SbB2CO6 (space group No. 2) / r2SCAN+rVV10 / calculated minimum direct band gap 2.45 eV
BaSrYTaO6 (space group P21) / r2SCAN meta-GGA / heat of formation -3.46 eV/atom
MnVF4 (space group Cmmm), (100) surface / r2SCAN+U / ionization energy 4.53 eV
LiSn2As2 (space group No. 164) / rev-vdW-DF2 / V/N 24.9 Å³ per atom
Ba2Ni2CuN2 (space group C2/c) / DFT (PBEsol) / ρ_calc 6.04 g/cm3 / decomposition energy (negative if stable) 96 meV/atom / density of states at the Fermi level 0.67 per eV per atom
Ag2TaSbO6 (space group No. 12) / the RPA on the volume (on r2SCAN's orbitals) / RPA equilibrium volume 14.18 Å³ per atom
TaTcO4 (space group No. 109) / HSE06 hybrid DFT / heat of formation -2.28 eV/atom
SiO2 (space group No. 194) / r2SCAN+rVV10 / calculated band gap Eg 3.00 eV; vs lab value: SiO2 (hexagonal, P3121): band gap 8.9 eV (direct)
ThGaSi (space group No. 187) / r2SCAN meta-GGA / V/N 21.4 Å³ per atom
Ba2OsO3N (space group No. 71) / r2SCAN meta-GGA (remark: the magnetic order is undecided) / magnetic moment per atom 0.02 μB/atom
Mg2W3Si4 (space group No. 14) / r2SCAN meta-GGA / V/N 15.3 Å³ per atom
NbSeF2 (space group No. 65) / r2SCAN meta-GGA / magnetic moment per atom 0.00 μB/atom
YFeB (space group No. 129) / r2SCAN meta-GGA (remark: the magnetic order is undecided) / magnetic moment per atom 0.54 μB/atom
Mg2NbN3 (space group No. 38) / DD-r2SCANH with spin-orbit coupling / calculated band gap Eg 3.44 eV
Pt2Al3Si (space group No. 160) / r2SCAN meta-GGA / K0 152 GPa
TmFePd6 (space group P4/mmm) / r2SCAN meta-GGA / K0 163 GPa